DFT results

Crystal & System & Method & Remark & Result \\
\hline
gaseous Hf(NHMe)(OMe)3 & name: trimethoxo(methylamido)hafnium & ωB97M-V//ωB97X-D3(BJ) & - & energy of the optimised cation relative to the vertically ionised molecule -0.61 eV \\
SiMe2(NMe2)2 adsorbed on β-Si3N4(0001) with 6.0 F and 6.0 NH per nm² & coverage 0.67 per nm², intact & ωB97M-V//r2SCAN+rVV10 & not checked against measurements & binding energy to the surface (negative if bound) -0.59 eV \\